{"compound": "InAl2GaAs2Sb2", "space_group": "Pm", "system": "(010)-plane biaxial strain: +1.5%", "method": "MS0", "calculated E_gap [eV]": 0.29}
{"compound": "Mg6HgO7", "space_group": "Immm", "method": "r2SCAN meta-GGA", "calculated E_gap [eV]": 1.44}
{"compound": "BSe", "space_group": "R-3m", "system": "on the lattice of BS", "method": "HSE06+D3(BJ)", "calculated E_gap [eV]": 2.76}
{"compound": "LiBa2AgBr6", "space_group": "R3", "method": "DD-RSH-CAM", "calculated E_gap [eV]": 5.87}
{"compound": "Pd3Au", "space_group": "I4/mmm", "system": "at 4 GPa", "method": "HISS", "remark": "doubtful: it relaxed to a cell whose proportions differ from the given one's by over 8%", "calculated E_gap [eV]": 0.00}
{"compound": "ScGe2BiSe5", "space_group": "P3m1", "method": "r²SCAN+rVV10", "calculated E_gap [eV]": 0.00}
{"compound": "K2Sn2Se5S", "space_group": "P1", "method": "HSE06 hybrid DFT", "calculated E_gap [eV]": 1.93}
{"compound": "HfZr4Cu", "space_group": "P4/mmm", "method": "r²SCAN+SOC", "calculated E_gap [eV]": 0.00}
{"compound": "BeZn4S4Se", "space_group": "R3m", "method": "r²SCAN+D4", "calculated E_gap [eV]": 2.43}
{"compound": "MgCdSnSeS2", "space_group": "Cm", "method": "r²SCAN+D3(BJ)-ATM", "calculated E_gap [eV]": 0.67}
{"compound": "MgAlInS4", "space_group": "P222", "method": "QSGW", "calculated E_gap [eV]": 4.02}
{"compound": "LaYMo2N6", "space_group": "Pm", "system": "-1.2% uniaxial strain along [001]", "method": "M06-HF", "calculated E_gap [eV]": 7.92}